According to r2SCAN, olivine-type CaYGaO<sub>4</sub> (#62) has a strongest infrared line of 328 cm-1, a strongest infrared line's intensity of 881 km/mol, a total infrared intensity of 4827 km/mol and a highest polar longitudinal frequency of 740 cm-1. According to r2SCAN+rVV10 and PBEsol+U, rhombohedral Ba<sub>3</sub>AgUS<sub>6</sub> (#167) has a strongest infrared line of 299 cm-1, a strongest infrared line's intensity of 978 km/mol, a total infrared intensity of 4290 km/mol and a highest polar longitudinal frequency of 332 cm-1. At the r2SCAN level, Ca3Si2P4 (P21/c) shows a strongest infrared line of 469 cm-1, a strongest infrared line's intensity of 618 km/mol, a total infrared intensity of 5095 km/mol and a highest polar longitudinal frequency of 516 cm-1. According to r2SCAN+U and HSE06, monoclinic Y<sub>2</sub>AlVO<sub>6</sub> (#14) has a strongest infrared line of 452 cm-1, a strongest infrared line's intensity of 1216 km/mol, a total infrared intensity of 9334 km/mol and a highest polar longitudinal frequency of 747 cm-1. According to r2SCAN+rVV10 and r2SCAN, rhombohedral K<sub>4</sub>ZnP<sub>2</sub> (#166) has a strongest infrared line of 423 cm-1, a strongest infrared line's intensity of 532 km/mol, a total infrared intensity of 1289 km/mol and a highest polar longitudinal frequency of 449 cm-1. At the r2SCAN level, monoclinic AgBi(CO<sub>3</sub>)<sub>2</sub> (#15) shows a strongest infrared line of 1513 cm-1, a strongest infrared line's intensity of 3404 km/mol, a total infrared intensity of 9291 km/mol and a highest polar longitudinal frequency of 1626 cm-1. According to r2SCAN, As2Te2O9 (Cc) has a strongest infrared line of 756 cm-1, a strongest infrared line's intensity of 1648 km/mol, a total infrared intensity of 13323 km/mol and a highest polar longitudinal frequency of 902 cm-1. According to r2SCAN, LiZnBO3 (P-1) has a strongest infrared line of 1255 cm-1, a strongest infrared line's intensity of 1223 km/mol, a total infrared intensity of 4019 km/mol and a highest polar longitudinal frequency of 1398 cm-1. According to r2SCAN, MgGaAlS4 (Imma) has a strongest infrared line of 329 cm-1, a strongest infrared line's intensity of 698 km/mol, a total infrared intensity of 4064 km/mol and a highest polar longitudinal frequency of 455 cm-1. At the r2SCAN+rVV10 and r2SCAN level, cubic Ho<sub>2</sub>MgSe<sub>4</sub> (#227) shows a strongest infrared line of 130 cm-1, a strongest infrared line's intensity of 1007 km/mol, a total infrared intensity of 2061 km/mol and a highest polar longitudinal frequency of 288 cm-1. According to r2SCAN+U and HSE06, tetragonal Sr<sub>2</sub>FeO<sub>3</sub>Cl (#129) has a strongest infrared line of 303 cm-1, a strongest infrared line's intensity of 1869 km/mol, a total infrared intensity of 4489 km/mol and a highest polar longitudinal frequency of 687 cm-1. According to r2SCAN+U and HSE06, kieserite-type FeSO<sub>4</sub>·H<sub>2</sub>O has a strongest infrared line of 3426 cm-1, a strongest infrared line's intensity of 2115 km/mol, a total infrared intensity of 7388 km/mol and a highest polar longitudinal frequency of 3490 cm-1. At the r2SCAN level, corundum-type dithulium trisulfide shows a strongest infrared line of 234 cm-1, a strongest infrared line's intensity of 1019 km/mol, a total infrared intensity of 2576 km/mol and a highest polar longitudinal frequency of 340 cm-1. According to r2SCAN, RbAg3Cd(CN)6 (P312) has a strongest infrared line of 2209 cm-1, a strongest infrared line's intensity of 735 km/mol, a total infrared intensity of 2035 km/mol and a highest polar longitudinal frequency of 2218 cm-1. At the r2SCAN level, orthorhombic PbSc<sub>2</sub>S<sub>4</sub> (#62) shows a strongest infrared line of 276 cm-1, a strongest infrared line's intensity of 862 km/mol, a total infrared intensity of 5935 km/mol and a highest polar longitudinal frequency of 385 cm-1. According to r2SCAN, Ba3Pb2(BO3)3Cl (C2221) has a strongest infrared line of 1237 cm-1, a strongest infrared line's intensity of 2674 km/mol, a total infrared intensity of 13877 km/mol and a highest polar longitudinal frequency of 1314 cm-1.